Computed values

fluorite-type SrF2 by PBE -> computed direct band gap 6.945 eV
AlGaCu (space group Fmmm, #69) by PBE -> ΔEf -0.1 eV atom⁻¹
TiO2-II by PBEsol (remark: without LO-TO splitting) -> highest-frequency Γ mode without LO–TO splitting 805 1/cm; vs lab value: TiO2 (rutile, P42/mnm): highest zone-centre phonon 826 cm⁻¹ (Raman-active B2g mode)
FeCdSi2O6 (space group C2/c, #15) by PBE+U -> computed band gap on the k-point mesh, which may exceed the true gap (0 if below 0.1 eV) 1.81 eV
CoGd2Ge2 (space group C2/m, #12) by PBE+U -> highest spin moment of any atom 7.050 μ_B
PbGeO2 (space group Cm, #8) by rev-vdW-DF2 -> mean distance between the lead site and the 3 closest atoms 2.365 Å
Ni7Si4 (space group P-6m2, #187), +1% isotropic strain within the (0001) plane by WC -> density of states within about 0.4 eV of the Fermi energy 0.492 states/eV per atom
LuScTa2O8 (space group P2), -2.25% biaxial strain in the (001) plane, other dimensions held by MACE-MPA-0+D3(BJ) (machine-learned potential) -> E_strained − E_unstrained 14.41 meV/atom, avg. in-plane stress (+ = tension) -8.802 GPa
TiSiC2 (space group P3m1, #156) by PBE (remark: doubtful) -> me* 0.80 m0
Ge3Si (space group P63mc) by PBEsol (remark: without LO-TO splitting) -> highest-frequency Γ mode without LO–TO splitting 394 1/cm
Ga3P2As (space group P3m1, #156) by GW (G₀W₀@LDA) -> computed direct band gap 1.686 eV
PbSiGe2 (space group P3m1) by PET-MAD-S 1.6 (machine-learned potential) -> elastic stiffness constant C44 24.53 GPa